Computed values

formula  space group  theory  result
Hf3Ni2Si3  Cmcm, #63  r²SCAN  Hf rms displacement from equilibrium along a, ⟨u_a²⟩^(1/2), at 298 K 0.062 Å; rms displacement of Hf along the b axis at 298 K 0.060 Å; rms thermal displacement of Hf atoms parallel to c at 298 K 0.056 Å; Ni rms displacement from equilibrium along a, ⟨u_a²⟩^(1/2), at 298 K 0.068 Å; rms displacement of Ni along the b axis at 298 K 0.066 Å; rms thermal displacement of Ni atoms parallel to c at 298 K 0.085 Å
K2Fe(SO4)F3  Pbcn  r2SCAN+U  S rms displacement from equilibrium along a, ⟨u_a²⟩^(1/2), at 298 K 0.133 Å; rms displacement of S along the b axis at 298 K 0.097 Å; rms thermal displacement of S atoms parallel to c at 298 K 0.109 Å; O rms displacement from equilibrium along a, ⟨u_a²⟩^(1/2), at 298 K 0.163 Å; rms displacement of O along the b axis at 298 K 0.138 Å; rms thermal displacement of O atoms parallel to c at 298 K 0.138 Å
RbNdW2O8  C2/c  r²SCAN  W rms displacement from equilibrium along a, ⟨u_a²⟩^(1/2), at 298 K 0.068 Å; rms displacement of W along the b axis at 298 K 0.066 Å; rms thermal displacement of W atoms parallel to c at 298 K 0.069 Å; O rms displacement from equilibrium along a, ⟨u_a²⟩^(1/2), at 298 K 0.093 Å; rms displacement of O along the b axis at 298 K 0.090 Å; rms thermal displacement of O atoms parallel to c at 298 K 0.093 Å
Ca3Cu2O5  Immm, #71  r²SCAN  O rms displacement from equilibrium along a, ⟨u_a²⟩^(1/2), at 298 K 0.100 Å; rms displacement of O along the b axis at 298 K 0.076 Å; rms thermal displacement of O atoms parallel to c at 298 K 0.074 Å
Cs2Hg3Ge2S8  P-1, #2  r2SCAN+rVV10  Ge rms displacement from equilibrium along a, ⟨u_a²⟩^(1/2), at 298 K 0.116 Å; rms displacement of Ge along the b axis at 298 K 0.134 Å; rms thermal displacement of Ge atoms parallel to c at 298 K 0.130 Å; S rms displacement from equilibrium along a, ⟨u_a²⟩^(1/2), at 298 K 0.144 Å; rms displacement of S along the b axis at 298 K 0.156 Å; rms thermal displacement of S atoms parallel to c at 298 K 0.150 Å
Cu6GeNbS8  P6_3mc, #186  r²SCAN  rms thermal displacement of Cu atoms parallel to c at 298 K 0.115 Å; rms displacement of Cu perpendicular to c at 298 K 0.119 Å; rms thermal displacement of Ge atoms parallel to c at 298 K 0.085 Å; rms displacement of Ge perpendicular to c at 298 K 0.090 Å; rms thermal displacement of Nb atoms parallel to c at 298 K 0.082 Å; rms displacement of Nb perpendicular to c at 298 K 0.086 Å
Rb2CoS2  Ibam  r2SCAN+rVV10  S rms displacement from equilibrium along a, ⟨u_a²⟩^(1/2), at 298 K 0.144 Å; rms displacement of S along the b axis at 298 K 0.141 Å; rms thermal displacement of S atoms parallel to c at 298 K 0.122 Å
PbSeO4  P21/c  r²SCAN  O rms displacement from equilibrium along a, ⟨u_a²⟩^(1/2), at 298 K 0.131 Å; rms displacement of O along the b axis at 298 K 0.137 Å; rms thermal displacement of O atoms parallel to c at 298 K 0.131 Å
Ba2ZrVO6  I4/mmm, #139  r2SCAN+U  rms thermal displacement of Ba atoms parallel to c at 298 K 0.074 Å; rms displacement of Ba perpendicular to c at 298 K 0.072 Å; rms thermal displacement of Zr atoms parallel to c at 298 K 0.062 Å; rms displacement of Zr perpendicular to c at 298 K 0.055 Å; rms thermal displacement of V atoms parallel to c at 298 K 0.058 Å; rms displacement of V perpendicular to c at 298 K 0.060 Å
MnGa4O8  C2/m  r2SCAN+U  O rms displacement from equilibrium along a, ⟨u_a²⟩^(1/2), at 298 K 0.078 Å; rms displacement of O along the b axis at 298 K 0.065 Å; rms thermal displacement of O atoms parallel to c at 298 K 0.078 Å
LaRuGe  P4/nmm, #129  r²SCAN  rms thermal displacement of La atoms parallel to c at 298 K 0.094 Å; rms displacement of La perpendicular to c at 298 K 0.091 Å; rms thermal displacement of Ru atoms parallel to c at 298 K 0.107 Å; rms displacement of Ru perpendicular to c at 298 K 0.070 Å; rms thermal displacement of Ge atoms parallel to c at 298 K 0.104 Å; rms displacement of Ge perpendicular to c at 298 K 0.079 Å
Lu6Ge4O17  P2/c, #13  r²SCAN  O rms displacement from equilibrium along a, ⟨u_a²⟩^(1/2), at 298 K 0.091 Å; rms displacement of O along the b axis at 298 K 0.088 Å; rms thermal displacement of O atoms parallel to c at 298 K 0.091 Å
LaHBr2  P6_3/mmc, #194  r2SCAN+rVV10  rms thermal displacement of La atoms parallel to c at 298 K 0.134 Å; rms displacement of La perpendicular to c at 298 K 0.082 Å; rms thermal displacement of H atoms parallel to c at 298 K 0.194 Å; rms displacement of H perpendicular to c at 298 K 0.144 Å; rms thermal displacement of Br atoms parallel to c at 298 K 0.123 Å; rms displacement of Br perpendicular to c at 298 K 0.122 Å
arsenopyrite-type RuSbTe  P2_1/c, #14  r²SCAN  Te rms displacement from equilibrium along a, ⟨u_a²⟩^(1/2), at 298 K 0.062 Å; rms displacement of Te along the b axis at 298 K 0.061 Å; rms thermal displacement of Te atoms parallel to c at 298 K 0.061 Å
LSO (LSO)  -  r²SCAN  Lu rms displacement from equilibrium along a, ⟨u_a²⟩^(1/2), at 298 K 0.066 Å; rms displacement of Lu along the b axis at 298 K 0.069 Å; rms thermal displacement of Lu atoms parallel to c at 298 K 0.064 Å; Si rms displacement from equilibrium along a, ⟨u_a²⟩^(1/2), at 298 K 0.062 Å; rms displacement of Si along the b axis at 298 K 0.061 Å; rms thermal displacement of Si atoms parallel to c at 298 K 0.068 Å
BaSr2AlO4F  I4/mcm, #140  r²SCAN  rms thermal displacement of Ba atoms parallel to c at 298 K 0.074 Å; rms displacement of Ba perpendicular to c at 298 K 0.085 Å; rms thermal displacement of Sr atoms parallel to c at 298 K 0.077 Å; rms displacement of Sr perpendicular to c at 298 K 0.072 Å; rms thermal displacement of Al atoms parallel to c at 298 K 0.059 Å; rms displacement of Al perpendicular to c at 298 K 0.069 Å
Cs2Sn2O3  Pnma, #62  r2SCAN+rVV10  O rms displacement from equilibrium along a, ⟨u_a²⟩^(1/2), at 298 K 0.164 Å; rms displacement of O along the b axis at 298 K 0.119 Å; rms thermal displacement of O atoms parallel to c at 298 K 0.144 Å
YScV2O8  I-4m2, #119  r²SCAN  rms thermal displacement of Y atoms parallel to c at 298 K 0.075 Å; rms displacement of Y perpendicular to c at 298 K 0.071 Å; rms thermal displacement of Sc atoms parallel to c at 298 K 0.087 Å; rms displacement of Sc perpendicular to c at 298 K 0.082 Å; rms thermal displacement of V atoms parallel to c at 298 K 0.071 Å; rms displacement of V perpendicular to c at 298 K 0.072 Å
BaRhF5  P212121  r²SCAN  Ba rms displacement from equilibrium along a, ⟨u_a²⟩^(1/2), at 298 K 0.104 Å; rms displacement of Ba along the b axis at 298 K 0.100 Å; rms thermal displacement of Ba atoms parallel to c at 298 K 0.096 Å; Rh rms displacement from equilibrium along a, ⟨u_a²⟩^(1/2), at 298 K 0.085 Å; rms displacement of Rh along the b axis at 298 K 0.083 Å; rms thermal displacement of Rh atoms parallel to c at 298 K 0.078 Å
Ba2SeF2  I4/mmm, #139  r2SCAN+rVV10  rms thermal displacement of Ba atoms parallel to c at 298 K 0.099 Å; rms displacement of Ba perpendicular to c at 298 K 0.101 Å; rms thermal displacement of Se atoms parallel to c at 298 K 0.119 Å; rms displacement of Se perpendicular to c at 298 K 0.103 Å; rms thermal displacement of F atoms parallel to c at 298 K 0.116 Å; rms displacement of F perpendicular to c at 298 K 0.111 Å
PtGeS4  C2/m, #12  r2SCAN+rVV10  Pt rms displacement from equilibrium along a, ⟨u_a²⟩^(1/2), at 298 K 0.080 Å; rms displacement of Pt along the b axis at 298 K 0.056 Å; rms thermal displacement of Pt atoms parallel to c at 298 K 0.058 Å; Ge rms displacement from equilibrium along a, ⟨u_a²⟩^(1/2), at 298 K 0.103 Å; rms displacement of Ge along the b axis at 298 K 0.071 Å; rms thermal displacement of Ge atoms parallel to c at 298 K 0.069 Å
YFe3  P63/mmc  r²SCAN  rms thermal displacement of Y atoms parallel to c at 298 K 0.079 Å; rms displacement of Y perpendicular to c at 298 K 0.075 Å; rms thermal displacement of Fe atoms parallel to c at 298 K 0.076 Å; rms displacement of Fe perpendicular to c at 298 K 0.083 Å
CaMg3(CO3)4  R32, #155  r²SCAN  rms thermal displacement of O atoms parallel to c at 298 K 0.118 Å; rms displacement of O perpendicular to c at 298 K 0.094 Å
ScIrO4  P2_1/c, #14  r²SCAN  O rms displacement from equilibrium along a, ⟨u_a²⟩^(1/2), at 298 K 0.078 Å; rms displacement of O along the b axis at 298 K 0.073 Å; rms thermal displacement of O atoms parallel to c at 298 K 0.076 Å
Fe3Co4Ge2  P-3m1  r²SCAN  rms thermal displacement of Fe atoms parallel to c at 298 K 0.063 Å; rms displacement of Fe perpendicular to c at 298 K 0.064 Å; rms thermal displacement of Co atoms parallel to c at 298 K 0.065 Å; rms displacement of Co perpendicular to c at 298 K 0.065 Å; rms thermal displacement of Ge atoms parallel to c at 298 K 0.066 Å; rms displacement of Ge perpendicular to c at 298 K 0.065 Å
Cu2ZnO4  I4_1/amd, #141  r²SCAN  rms thermal displacement of Cu atoms parallel to c at 298 K 0.090 Å; rms displacement of Cu perpendicular to c at 298 K 0.068 Å; rms thermal displacement of Zn atoms parallel to c at 298 K 0.090 Å; rms displacement of Zn perpendicular to c at 298 K 0.086 Å; rms thermal displacement of O atoms parallel to c at 298 K 0.106 Å; rms displacement of O perpendicular to c at 298 K 0.077 Å
Ba2MgS3  Pnma, #62  r2SCAN+rVV10  Ba rms displacement from equilibrium along a, ⟨u_a²⟩^(1/2), at 298 K 0.101 Å; rms displacement of Ba along the b axis at 298 K 0.093 Å; rms thermal displacement of Ba atoms parallel to c at 298 K 0.099 Å; Mg rms displacement from equilibrium along a, ⟨u_a²⟩^(1/2), at 298 K 0.096 Å; rms displacement of Mg along the b axis at 298 K 0.097 Å; rms thermal displacement of Mg atoms parallel to c at 298 K 0.102 Å
InGeF7  P2_1, #4  r²SCAN  F rms displacement from equilibrium along a, ⟨u_a²⟩^(1/2), at 298 K 0.114 Å; rms displacement of F along the b axis at 298 K 0.110 Å; rms thermal displacement of F atoms parallel to c at 298 K 0.106 Å
Ca3GeO  Pnma  r²SCAN  Ca rms displacement from equilibrium along a, ⟨u_a²⟩^(1/2), at 298 K 0.111 Å; rms displacement of Ca along the b axis at 298 K 0.108 Å; rms thermal displacement of Ca atoms parallel to c at 298 K 0.107 Å; Ge rms displacement from equilibrium along a, ⟨u_a²⟩^(1/2), at 298 K 0.096 Å; rms displacement of Ge along the b axis at 298 K 0.095 Å; rms thermal displacement of Ge atoms parallel to c at 298 K 0.095 Å
LiTa3O8  P2_1/c, #14  r²SCAN  Li rms displacement from equilibrium along a, ⟨u_a²⟩^(1/2), at 298 K 0.154 Å; rms displacement of Li along the b axis at 298 K 0.120 Å; rms thermal displacement of Li atoms parallel to c at 298 K 0.142 Å; Ta rms displacement from equilibrium along a, ⟨u_a²⟩^(1/2), at 298 K 0.062 Å; rms displacement of Ta along the b axis at 298 K 0.062 Å; rms thermal displacement of Ta atoms parallel to c at 298 K 0.062 Å
C8H8Cl2N4Zn  Ccce, #68  r2SCAN+rVV10  Cl rms displacement from equilibrium along a, ⟨u_a²⟩^(1/2), at 298 K 0.162 Å; rms displacement of Cl along the b axis at 298 K 0.144 Å; rms thermal displacement of Cl atoms parallel to c at 298 K 0.162 Å
PtGeO4  C2/m, #12  r2SCAN+rVV10  Pt rms displacement from equilibrium along a, ⟨u_a²⟩^(1/2), at 298 K 0.085 Å; rms displacement of Pt along the b axis at 298 K 0.047 Å; rms thermal displacement of Pt atoms parallel to c at 298 K 0.046 Å; Ge rms displacement from equilibrium along a, ⟨u_a²⟩^(1/2), at 298 K 0.094 Å; rms displacement of Ge along the b axis at 298 K 0.053 Å; rms thermal displacement of Ge atoms parallel to c at 298 K 0.052 Å